First-principles data

With PET-OMAD-S (machine-learned potential), we obtain for ordered Hf₁.₅Zr₁.₅Al₃C₅ (space group P3m1, No. 156) a single-crystal elastic constant C44 of 167.9 GPa, a VRH Poisson's ratio of 0.199, a polycrystalline longitudinal elastic wave velocity v_l of 7.525 km/s, a v_t (polycrystal) of 4.614 km/s and a Debye temperature from elastic wave velocities of 664.5 K.
Experimentally, Mg (A3, P63/mmc) has a Poisson's ratio of 0.291 (298 K). Experimentally, Mg (P63/mmc) has a longitudinal speed of sound of 5.78 km/s (polycrystal, 293 K), a transverse speed of sound of 3.05 km/s (drawn, annealed) and a Debye temperature of 406 K (calorimetric, low-temperature limit, low-temperature calorimetry). With PBEsol, we obtain for fcc Mg a single-crystal elastic constant C44 of 25.07 GPa, a VRH Poisson's ratio of 0.316, a polycrystalline longitudinal elastic wave velocity v_l of 5.672 km/s, a v_t (polycrystal) of 2.940 km/s and a Debye temperature from elastic wave velocities of 346.4 K.
Calculations on Y5Si3Ge (space group P63/mcm) with PBE yield a single-crystal elastic constant C44 of 44.63 GPa, a VRH Poisson's ratio of 0.264, a polycrystalline longitudinal elastic wave velocity v_l of 5.139 km/s, a v_t (polycrystal) of 2.911 km/s and a Debye temperature from elastic wave velocities of 336.8 K.
Calculations on PbSnSSe (space group R3m, No. 160) with PBEsol yield a single-crystal elastic constant C44 of 50.85 GPa, a VRH Poisson's ratio of 0.264, a polycrystalline longitudinal elastic wave velocity v_l of 3.789 km/s, a v_t (polycrystal) of 2.146 km/s and a Debye temperature from elastic wave velocities of 239.9 K.
With PET-OMAD-S (machine-learned potential), we obtain for Zr₄AlGe (space group P6̄m2, No. 187) a single-crystal elastic constant C44 of 52.96 GPa, a VRH Poisson's ratio of 0.279, a polycrystalline longitudinal elastic wave velocity v_l of 5.218 km/s, a v_t (polycrystal) of 2.889 km/s and a Debye temperature from elastic wave velocities of 356.7 K.
In the lab, Al (Fm-3m) shows a C44 of 28 GPa (single crystal, 300 K). With PBE+D3, we obtain for Al (space group Fm-3m) a single-crystal elastic constant C44 of 40.60 GPa.
With SevenNet-0 (machine-learned potential), we obtain for LuBiAl2O6 (space group P4/mmm) a single-crystal elastic constant C44 of 111.8 GPa, a VRH Poisson's ratio of 0.281, a polycrystalline longitudinal elastic wave velocity v_l of 6.457 km/s, a v_t (polycrystal) of 3.566 km/s and a Debye temperature from elastic wave velocities of 542.1 K.
Calculations on MoRu₂Ir₂Al₄ (space group P3m1, No. 156) with PET-OMat-S (machine-learned potential) yield a single-crystal elastic constant C44 of 27.73 GPa, a VRH Poisson's ratio of 0.416, a polycrystalline longitudinal elastic wave velocity v_l of 4.791 km/s, a v_t (polycrystal) of 1.816 km/s and a Debye temperature from elastic wave velocities of 238.0 K.
Calculations on ordered GaP₀.₂As₀.₈ (space group R3m, No. 160) with PET-MAD-S 1.6 (machine-learned potential) yield a single-crystal elastic constant C44 of 36.98 GPa.
With rigid-ion Morse (force field), we obtain for ordered ZnSn₀.₅Ge₀.₅O₃ (space group R3, No. 146) a single-crystal elastic constant C44 of 47.27 GPa, a VRH Poisson's ratio of 0.310, a polycrystalline longitudinal elastic wave velocity v_l of 6.266 km/s, a v_t (polycrystal) of 3.289 km/s and a Debye temperature from elastic wave velocities of 500.9 K.
Calculations on HSe (space group P4₁2₁2, No. 92) with SevenNet-l3i5+D3(BJ) (machine-learned potential) yield a single-crystal elastic constant C44 of 12.14 GPa and a VRH Poisson's ratio of 0.306.
With PBE, we obtain for ZrSi (space group Fm3̄m, No. 225) (on the lattice of ZrAs) a single-crystal elastic constant C44 of 22.89 GPa.